| Crystal | Case | Theory | Remark | Result |
|---|---|---|---|---|
| methylated amorphous SiO2 (a model of SiOCH), with 2.8 Si-CH3 and 1.4 OH per nm² | bis(ethylcyclopentadienyl)ruthenium adsorbed on a full inhibitor layer of bis(dimethylamino)dimethylsilane (bound by SiMe2(NMe2)2 + H* → SiC4H12N* + C2H7N; 0.7 per nm²), 1.45 nm² cell, gas at 10 Pa | transition-state theory on r2SCAN+rVV10 | not checked against measurements; one patch of a glass that a learned potential made; the slab may have a lower form; with estimated vibrations | log10 of the equilibrium fractional coverage by the intact molecule, ignoring reactions (250 °C) -7.9 |
| tetragonal rutile SnO<sub>2</sub> | Cu<sub>Sn</sub> defect, charge-state-specific ground-state geometry | DD-r2SCAN | the supercell may bias an open shell's anisotropy; not checked against measurements | slope of the formation energy with tensile biaxial strain in the (001) plane (charge +1, Fermi level at the valence band top) 9 meV/%; slope of the formation energy with tensile strain under uniaxial stress along [100] (charge +1, Fermi level at the valence band top) 2 meV/% |
| the gas-phase ion-pair formation e⁻ + GeF2Cl → GeFCl⁺ + F⁻ + e⁻ | - | B2GP-PLYP-D3(BJ)//ωB97X-D3(BJ) | not checked against measurements | thermochemical threshold energy at 0 K 10.36 eV |
| amorphous SiO<sub>2</sub> film on amorphous InGaZnO<sub>4</sub> | Zn atom (bonded to 4 O at 1.93 to 2.13 Å; 4.1 Å from the defect's centre; 3.2 Å into the amorphous InGaZnO4 from the interface) at a Ga vacancy with added H (charge 0; 2.8 Å into the amorphous InGaZnO4 from the interface) in a stack | r2SCAN ΔSCF on HSE06 geometries | atoms' shifts narrowly missed their lab check; one small model of the interface; includes a wider rearrangement of the stack | core-level Zn 2p binding-energy shift (relative to the same atom without the defect) -0.02 eV |